Sr3GaGe3 (space group C2/m) by r2SCAN+rVV10 -> net magnetic moment 0.00 μB/atom
Nd2Au5Zn5 (space group Pmmm) by DFT-r2SCAN (remark: 4f moments left out) -> net magnetic moment 0.00 μB/atom